Formula  Symmetry  Case  Theory  Remark  Result
cubic zirconium carbide (ZrC)  Fm-3m, #225  B_i defect, most favorable position, B surrounded by 3 C and 1 Zr atoms, supplied by B2H6 decomposition with H2 evolution  r2SCAN+rVV10 on rescaled r2SCAN geometries  not checked against measurements  heat of solution without zero-point correction 2.60 eV; solution energy including r2SCAN zero-point energy 2.28 eV
Ti atom dissolved interstitially in amorphous HfAl2O5  -  q = +3, midgap Fermi level, mean over the most stable site in each supercell  PBEsol on r2SCAN geometries  not checked against measurements; a learned potential made the glass; the glass settled further in some cells  heat of solution relative to bulk Ti -2.25 eV; solution energy relative to a free Ti atom -8.07 eV
hexagonal vanadium aluminum carbide (V2AlC)  P63/mmc, #194  Sb_C defect  optB86b-vdW on r2SCAN geometries  not checked against measurements  defect formation energy of dissolved Sb, carbon chemical potential from diamond, Sb from its bulk 8.20 eV
NiSi2  Fm-3m  Li on Ni's site  optB86b-vdW on r2SCAN geometries  not checked against measurements  dissolution energy of Li with elemental bulk Li and Ni as reference states 2.35 eV
orthorhombic titanium monosilicide (TiSi)  Pnma, #62  Ar_i defect, ground-state site, Ar next to 3 Ti and 1 Si, Si displaced from lattice positions, reference Ar(g)  r²SCAN  not checked against measurements; the small cell strains the interstitial, raising its energy  heat of solution without zero-point correction 10.34 eV; ZPE-corrected solution energy 10.40 eV
NbC  Fm-3m  Be on Nb's site  RPBE on r2SCAN geometries  not checked against measurements; the ideal crystal is unstable in this method  dissolution energy of Be with elemental bulk Be and Nb as reference states 3.03 eV
Ru atom dissolved interstitially in amorphous TiSi2O6  -  q = +3, midgap Fermi level, mean over the most stable site in each supercell  r²SCAN  not checked against measurements; a learned potential made the glass  heat of solution relative to bulk Ru 3.18 eV; solution energy relative to a free Ru atom -3.10 eV
Ga atom dissolved interstitially in amorphous Ta4N  -  inserted into the largest voids, then relaxed, average over sites  PBEsol on r2SCAN geometries  not checked against measurements; a learned potential made the glass  heat of solution relative to bulk Ga -0.70 eV
cubic niobium (Nb)  Im-3m, #229  Pd_Nb defect  PBEsol on r2SCAN geometries  not checked against measurements  heat of solution of Pd from bulk palladium -0.90 eV
orthorhombic titanium disilicide (TiSi2)  Fddd, #70  Cr_Ti defect, chemical potentials bounded by the elemental phases or spontaneous vacancy formation, competing compounds not considered  RPBE on r2SCAN geometries  not checked against measurements  Cr impurity formation energy in the Ti-rich limit, referenced to bulk Cr 0.93 eV; Cr impurity formation energy in the Si-rich limit, referenced to bulk Cr -0.62 eV
GeO2 in the amorphous state  -  one N2 molecule, lowest-energy solute site in one amorphous cell, centred 2.77 Å from the nearest atom of the solute-free host, minimum solute–host separation r(N–O) = 2.85 Å  rev-vdW-DF2 on r2SCAN+rVV10 geometries  not checked against measurements; a learned potential made the glass  insertion energy (from the gas phase, negative when bound) -0.23 eV
hexagonal ruthenium (Ru)  P63/mmc, #194  one argon atom captured by a single vacancy, 12 Ru neighboring Ar, counting the cost of forming the vacancy, relative to gas-phase Ar  PBEsol on rescaled r2SCAN geometries  not checked against measurements  heat of solution without zero-point correction 8.63 eV; solution energy including r2SCAN zero-point energy 8.65 eV
orthorhombic zirconium disilicide (ZrSi2)  Cmcm, #63  He_i defect, most favorable site, He coordination: 5 Si, reference state: He(g)  r²SCAN  not checked against measurements  heat of solution without zero-point correction 3.12 eV; ZPE-corrected solution energy 3.24 eV
hexagonal tantalum nitride (TaN)  P-62m, #189  Rh_N defect  optB86b-vdW on r2SCAN geometries  not checked against measurements; may not be converged with the cell's size  dissolution energy of Rh with bulk Rh and N2 as reference states 7.47 eV
tetragonal Ti2CN  I41/amd, #141  O bound to the C vacancy, O coordinated to 6 Ti, one N atom shifted from its own site onto the C sublattice, vacancy formation energy included, O referenced to O2 gas and removed C to elemental C  RPBE on rescaled r2SCAN geometries  not checked against measurements  heat of solution without zero-point correction -3.16 eV; solution energy including r2SCAN zero-point energy -3.13 eV
orthorhombic rhodium silicide (RhSi)  Pnma, #62  Fe_Si defect, chemical potentials bounded by the elemental phases or spontaneous vacancy formation, competing compounds not considered  RPBE on r2SCAN geometries  not checked against measurements  Fe impurity formation energy in the Rh-rich limit, referenced to bulk Fe 0.99 eV; Fe impurity formation energy in the Si-rich limit, referenced to bulk Fe 2.57 eV
tetragonal iridium oxide (IrO2)  P42/mnm, #136  Sb_Ir defect  optB86b-vdW on r2SCAN geometries  not checked against measurements  dissolution energy of Sb with elemental bulk Sb and Ir as reference states -1.01 eV
tetragonal niobium trialuminide (NbAl3)  I4/mmm, #139  Fe_Nb defect, chemical potentials bounded by the elemental phases or spontaneous vacancy formation, competing compounds not considered  r²SCAN  not checked against measurements  Fe impurity formation energy in the Nb-rich limit, referenced to bulk Fe 1.68 eV; Fe impurity formation energy in the Al-rich limit, referenced to bulk Fe -0.24 eV
cubic AlMo3  Pm-3n, #223  Ni_Al defect  RPBE on r2SCAN geometries  not checked against measurements  dissolution energy of Ni with elemental bulk Ni and Al as reference states 1.09 eV
hexagonal titanium silicon carbide (Ti3SiC2)  P63/mmc, #194  Cd_Si defect  r²SCAN  not checked against measurements  dissolution energy of Cd with elemental bulk Cd and Si as reference states 1.35 eV
orthorhombic dimolybdenum carbide (Mo2C)  Pbcn, #60  Re_Mo defect, chemical potentials bounded by the elemental phases or spontaneous vacancy formation, competing compounds not considered  RPBE on r2SCAN geometries  not checked against measurements  Re impurity formation energy in the Mo-rich limit, referenced to bulk Re 0.55 eV; Re impurity formation energy in the C-rich limit, referenced to bulk Re 0.27 eV
cubic platinum dialuminide (PtAl2)  Fm-3m, #225  Hf_Al defect, chemical potentials bounded by the elemental phases or spontaneous vacancy formation, competing compounds not considered  r²SCAN  not checked against measurements  Hf impurity formation energy in the Pt-rich limit, referenced to bulk Hf -1.06 eV; Hf impurity formation energy in the Al-rich limit, referenced to bulk Hf 0.39 eV
Ti5Si3  P63/mcm  Os on Si's site, rich limits set by the pure elements or spontaneous vacancies, ignoring other compounds  PBEsol on r2SCAN geometries  not checked against measurements  Os impurity formation energy in the Ti-rich limit, referenced to bulk Os -0.21 eV; Os impurity formation energy in the Si-rich limit, referenced to bulk Os 2.03 eV
hexagonal AlTi2N  P63/mmc, #194  Ag_i defect  r²SCAN  not checked against measurements  heat of solution of Ag from bulk silver 2.53 eV